amorphous HfO2 with 6.7 OH per nm², band of the Hf-O stretch of O bonded to Hf and Mo (mixed with the Mo-O stretch of OH bonded to Hf and Mo; Hf-O stretch of OH bonded to Hf and Mo; the higher in wavenumber of 2 such; one mode per cell) at the reacting site after the step O-H* + MoO2Cl2 → O-MoO2Cl* + HCl, 1.2 nm² cell
functional: rev-vdW-DF2
remark: such values missed their lab check in r2SCAN+rVV10; one small patch, and a learned potential made the glass; the product may have lower forms
harmonic frequency: 557 cm^-1

hafnon (HfO4Si), boron on the silicon site complexed with fluorine on the oxygen site, charge 0
functional: r²SCAN
remark: such values missed their lab check, which had only other elements; the frozen core may make Hf's shifts 10 to 20% too large
Hf 4f binding energy shift relative to defect-free bulk in the initial-state approximation (single atom 2.5 Å from the defect centre): 0.18 eV
Hf 4f binding energy shift relative to defect-free bulk in the initial-state approximation (single atom 3.1 Å from the defect centre): 0.06 eV
Hf 4f binding energy shift relative to defect-free bulk in the initial-state approximation (single atom 3.4 Å from the defect centre): -0.10 eV
Hf 4f binding energy shift relative to defect-free bulk in the initial-state approximation (single atom 3.8 Å from the defect centre): 0.09 eV

Mo at the Ir(111)/β-Si3N4(0001) coincidence interface, one solute atom per 1.60 nm², matched at 25:3 surface cells, rotated by 30°, Si3N4 strained by 3.2% and 3.2%
functional: GGA-PBEsol
remark: the same calculation in r2SCAN missed its lab check; an idealized interface, with no sites tried inside the Si3N4; the fracture surfaces are metastable; includes a transfer of charge that parted faces wouldn't have
ΔW_sep per solute atom (Rice-Wang), solute on the Si3N4 fracture surface, negative for embrittlement: 2.89 eV

amorphous In-Zn oxide (In:Zn = 1:2), In atom (bonded to 5 O; 3.45 Å from the defect) at an O vacancy holding one H (charge +1; as H on metal; the missing O was bonded to 1 In and 3 Zn; nearest metals Zn at 1.9 Å, Zn at 2.0 Å, In at 2.3 Å, Zn at 2.6 Å and Zn at 3.4 Å)
functional: HSE06 on r2SCAN geometries
remark: such values missed their lab check, which had only other elements; a learned potential made the glass
C_Q(¹¹⁵In): -174 MHz

OH-terminated anatase TiO2(001) (4.7 terminal OH nm⁻²), N atom (bonded to C and N, and to Ti of the surface) of intact adsorbed 1,2,4-triazole, coverage 0.78 per nm²
functional: HSE06 ΔSCF on r2SCAN+rVV10 geometries
remark: not checked against measurements; the real surface's full reconstruction is left out
core-level N 1s binding-energy shift (relative to N bonded to C and N in gaseous triazole): 0.01 eV

a single Sn adatom on Cu(110)
functional: r2SCAN+rVV10
place-exchange energy with a surface atom: 0.238 eV

an O vacancy near the interface of orthorhombic HfO2(100) on amorphous Al2O3, 2.1 Å into the orthorhombic HfO2 from interface 2, at a site bonded to 3 Hf
functional: HISS
remark: one site in one model; a metastable level in HSE06; the same calculation in HSE06 missed its lab check
defect charge transition energy (0/-1) above the valence band edge of orthorhombic HfO2: 6.17 eV
defect charge transition energy (-1/-2) above the valence band edge of orthorhombic HfO2: 5.88 eV

a 4-atom Mg cluster on TiN(111), with a full layer of NH in the places of the next N, unreacted with the surface
functional: RPBE
remark: the same calculation in r2SCAN+rVV10 missed its lab check; an idealized termination
energy change on going from the flat-lying to the heaped or upright form: 0.11 eV